Compound & Symmetry & System & Functional & Remark & Result \\
\hline
diamond cubic Si & Fd-3m & Fe on Si's site, charge +1, spin 3/2, about Cs symmetry, nucleus: Si with 4 Si at 2.36 to 2.38 Å, 3.8 Å from the atom with the most spin, mean of 2 alike & HSE06 & not fully relaxed; may be spin-contaminated; not a gapped ground state in this method; sensitive to the k-mesh & local spin population from Voronoi analysis -0.011 electrons; l = 0 projected spin population in the atom's PAW sphere 0.001 electrons; PAW-sphere p spin population of the atom -0.004 electrons; N_d↑ − N_d↓ in the atom's PAW sphere -0.001 electrons \\
4H-SiC & - & cobalt on the silicon site, 4H polytype, charge -1, spin 2, on the hexagonal site of Si, about Cs symmetry, nucleus: C with 4 Si at 1.87 to 1.89 Å, 4.75 Å from the atom with the most spin, mean of 4 alike & r2SCAN on HSE06 geometries & the ground state is unsure & local spin population from Voronoi analysis 0.020 electrons \\
monoclinic HfO2 & P21/c & interstitial Au, charge +2, spin 1/2, about Ci symmetry, nucleus: Hf with 7 O at 2.02 to 2.26 Å and 1 Au at 2.61 Å, 2.61 Å from the atom with the most spin, mean of 2 alike & r2SCAN on HSE06 geometries & this charge is never the stable one & local spin population from Voronoi analysis -0.007 electrons \\
alpha-quartz SiO₂ & P3₂21, trigonal & chromium on the silicon site, charge -2, spin 2, about C2 symmetry, nucleus: Si with 4 O at 1.56 to 1.65 Å, 3.11 Å from the atom with the most spin, mean of 2 alike & r2SCAN on HSE06 geometries & - & local spin population from Voronoi analysis 0.006 electrons \\